formula & case & method & remark & weight of the assigned motion in the band [%] \\
\hline
α-cristobalite SiO2(101) with 4.9 single silanols per nm² & band of the Hf-Cl stretch of Cl bonded to Hf (mixed with the Hf-O stretch of OH bonded to Hf and Si; the lower in wavenumber of 2 such; one mode per cell) at the reacting site after the step O-HfCl3* + MeOH → O-HfCl2(OMe)* + HCl (earlier: HfCl4 binds at O-H and loses Cl as HCl), 1.6 nm² cell & r2SCAN+rVV10 & the product may have lower forms; less sure, as it couples to atoms that were held & 59 \\